DFT results

compound & symmetry & case & theory & E(ε) − E(0) [meV/atom] & ⟨σ∥⟩ (tension positive) [GPa] \\
\hline
TiMoN2 & Imm2 & -2.4% biaxial strain in the (001) plane & r2SCAN+rVV10 & 31.82 & -22.23 \\
InGaN2 & P-4m2 & +2% biaxial strain in the (110) plane, other dimensions held & SevenNet-l3i5+D3(BJ) (machine-learned potential) & 10.78 & 6.133 \\